Simulation summary

crystal; space group; system; method; remark; substitution energy [eV]
Bi3SbSe3Te3; #8; Sn_Bi center (site 1 of 3), 1 in every 12 substituted; MS1; doubtful: it includes the strain energy of another functional's geometry; 0.33
MgSc2Ru4Al; P4/mmm; Si substituting for Al, 1 in 4; DFT (PBEsol); -; -0.66
SnAg6Sb; #123; Cd_Sn center, 1 in every 4 substituted; r2SCAN+SOC; doubtful; -0.21
Zr2Hf4CN5; #12; O_N center (site 2 of 3), 1 in every 15 substituted; DFT-LDA; doubtful: it includes the strain energy of another functional's geometry; -1.08
CaAsSe3; #1; C_As center (site 1 of 2), 1 in every 6 substituted; DFT (r2SCAN); doubtful: it includes the strain energy of another functional's geometry; 3.09
AuCu5Sn4Bi2; P3m1; Si substituting for Bi (next to 6 Cu), 1 in 6; hybrid DFT (HSE06); -; 0.64
SnCu4Au; #216; In_Sn center, 1 in every 4 substituted; hybrid DFT (HSE06); doubtful; -0.30
palladium silicide; #157; Sb_Si center (site 2 of 2), 1 in every 9 substituted; vdW-DF-C09; doubtful: it includes the strain energy of another functional's geometry; 1.02
HfV2O7; Pa-3; Sb substituting for Hf, 1 in 4; TM; doubtful: it includes the strain energy of another functional's geometry; 7.15
ordered PbSe0.625Te0.375; #12; Sb_Te center (site 1 of 2), 1 in every 9 substituted; DFT-LDA; doubtful: it includes the strain energy of another functional's geometry; 1.40
In5RhCe; #123; Ru_Rh center, 1 in every 4 substituted; MACE-MPA-0 (machine-learned potential); -; 1.01
alpha-VSr2O4; -; Pt_V center, 1 in every 5 substituted; DFT (r2SCAN); -; 6.40
CuMoTi; #129; Zr_Ti center, 1 in every 8 substituted; DFT (r2SCAN); -; 0.34
SnZnMg; #36; In_Zn center, 1 in every 8 substituted; PET-OMat-S (machine-learned potential); -; 0.38
tetragonal AIS; -; Cd_Ag center, 1 in every 8 substituted; PET-OMAD-S (machine-learned potential); -; -0.40
Al5Co2; #194; Pd_Al center (next to 6 Al and 6 Co), 1 in every 20 substituted; DFT (r2SCAN); -; 0.39
Sn2LaMg; #121; Y_La center (12-fold site), 1 in every 8 substituted; DFT (r2SCAN); -; 0.24
Mn4As6S3; #160; Si_As center (site 2 of 4), 1 in every 12 substituted; SevenNet-l3i5 (machine-learned potential); -; -0.20
Sn3In4O12; #1; Hg_In center (site 3 of 4), 1 in every 8 substituted; DFT (r2SCAN); -; 4.88
Y2RuNi; P4/mmm; Ca substituting for Y, 1 in 16; hybrid DFT (HSE06); -; 1.27
Au3Ni; #12; Pd_Ni center, 1 in every 8 substituted; BEEF-vdW; doubtful: it includes the strain energy of another functional's geometry; -0.61
cubic NbBaO3; -; Rb_Ba center, 1 in every 8 substituted; r2SCAN+D3(BJ)-ATM+SOC; doubtful: it includes the strain energy of another functional's geometry; 1.30
Al3InPAs3; #25; Zn_Al center (site 3 of 3), 1 in every 12 substituted; DFT (r2SCAN); -; 1.39
ZnHg3S2Se2; #25; As_Se center, 1 in every 8 substituted; vdW-DF3-opt1; -; 1.29